DFT results

formula; symmetry; system; method; remark; result
SnSi₂O₆; #21; uniaxial [010] strain of +1.2%; rigid-ion Morse (force field); -; "strain energy 0.519 meV atom⁻¹; σ (uniaxial, tension positive) 0.848 GPa"
ordered MgGe₀.₅Si₀.₅O₃; #9; uniaxial [010] strain of +3.6%; DFT (r2SCAN); -; "strain energy 4.643 meV atom⁻¹; σ (uniaxial, tension positive) 3.780 GPa"
gray selenium (Se); -; (10-10) biaxial strain, ε = -1.2%; PBE+D3(BJ); -; "strain energy 1.493 meV atom⁻¹; mean in-plane stress σ∥ (positive = tensile) -0.788 GPa"
WMoRuO₉; #99; (110) biaxial strain, ε = -1%; PET-OMat-S (machine-learned potential); -; "strain energy 3.326 meV atom⁻¹; mean in-plane stress σ∥ (positive = tensile) -3.881 GPa"
ordered InP₀.₅As₀.₅; #122; uniaxial [001] strain of +0.5%; GFN1-xTB (tight binding); -; "strain energy 0.080 meV atom⁻¹; σ (uniaxial, tension positive) 0.184 GPa"
LiAsF₆; #148; (10-10) biaxial strain, ε = +1%; DFT (PBE); -; "strain energy -0.183 meV atom⁻¹; mean in-plane stress σ∥ (positive = tensile) 0.496 GPa"
Sr2HfZrO6; P4/mcc; +1.5% biaxial strain in the (001) plane, other dimensions held; DFT (PBE); -; "strain energy 5.934 meV atom⁻¹; mean in-plane stress σ∥ (positive = tensile) 4.567 GPa"
Sr2TiMoO6; I4/m; +2% biaxial strain in the (110) plane, other dimensions held; MACE-MPA-0 (machine-learned potential); -; "strain energy 11.78 meV atom⁻¹; mean in-plane stress σ∥ (positive = tensile) 7.054 GPa"
β-Y2Si2O7; C2/m; -0.8% uniaxial strain along [001]; DFT (PBE); -; "strain energy 0.356 meV atom⁻¹; σ (uniaxial, tension positive) -0.943 GPa"
Pb₃SSe₂; #12; (001) biaxial strain, ε = +2.4%; DFT-LDA; -; "strain energy 7.827 meV atom⁻¹; mean in-plane stress σ∥ (positive = tensile) 1.954 GPa"
moganite (SiO₂); -; uniaxial strain ∥ [001]: +2%, transverse dimensions constant; DFT (PBEsol); -; "strain energy 0.487 meV atom⁻¹; σ (uniaxial, tension positive) 1.023 GPa"
Mg5ZnO6; C2/m; -0.75% biaxial strain in the (010) plane; SevenNet-l3i5 (machine-learned potential); -; "strain energy 1.064 meV atom⁻¹; mean in-plane stress σ∥ (positive = tensile) -2.368 GPa"
beta-Zn₂V₂O₇; -; uniaxial strain ∥ [100]: -3.6%, transverse dimensions constant; MACE-MPA-0+D3(BJ) (machine-learned potential); -; "strain energy 7.668 meV atom⁻¹; σ (uniaxial, tension positive) -5.928 GPa"
Ge2Bi2Te5; Cm; +2% biaxial strain in the (010) plane; PET-OMAD-S (machine-learned potential); -; "strain energy 5.497 meV atom⁻¹; mean in-plane stress σ∥ (positive = tensile) 1.333 GPa"
HfTeF₂; #123; (001) biaxial strain, ε = +2%; RPBE; -; "strain energy 11.80 meV atom⁻¹; mean in-plane stress σ∥ (positive = tensile) 3.522 GPa"
rock-salt PbTe; Fm-3m; +0.5% biaxial strain in the (001) plane; DFT (PBE); -; "strain energy 0.569 meV atom⁻¹; mean in-plane stress σ∥ (positive = tensile) 0.537 GPa"
FePtPdNi; #47; -3.6% biaxial strain in (010), no Poisson relaxation; EAM (force field); -; "strain energy 47.12 meV atom⁻¹; mean in-plane stress σ∥ (positive = tensile) -17.77 GPa"
Li₂CdMn₃O₈; #166; (11-20) biaxial strain, ε = -3%; DFT (PBE); doubtful; strain energy 11.75 meV atom⁻¹
ordered ZnS₀.₇₅Se₀.₂₅; #156; strained +2.4% in shear between [0001] and [1-100]; DFT (PBE); -; "strain energy 1.014 meV atom⁻¹; τ_shear 0.647 GPa"
Ba₂CaTi₃O₉; #123; (001) biaxial strain, ε = +1%; SevenNet-0 (machine-learned potential); -; "strain energy 2.500 meV atom⁻¹; mean in-plane stress σ∥ (positive = tensile) 3.102 GPa"
ordered Ga₀.₇₅Al₀.₂₅N; #156; uniaxial [0001] strain of -1.5%; DFT (PBE); -; "strain energy 2.750 meV atom⁻¹; σ (uniaxial, tension positive) -4.959 GPa"
Be; #194; (0001) biaxial strain, ε = +1.6%; DFT (PBEsol); doubtful; strain energy 3.330 meV atom⁻¹
LiAgGeO₃; #25; uniaxial [001] strain of +0.5%; DFT (PBE); -; "strain energy -0.047 meV atom⁻¹; σ (uniaxial, tension positive) 0.090 GPa"
YSc2In2N5; R3m; +2.4% biaxial strain in the (0001) plane; DFT-LDA; doubtful; strain energy 17.77 meV atom⁻¹